{"compound": "Sr₂Pt₂Cd intermetallic", "space_group": "Immm, No. 71", "method": "r²SCAN", "density of states within about 0.2 eV of the Fermi energy [states/eV per atom]": 0.420}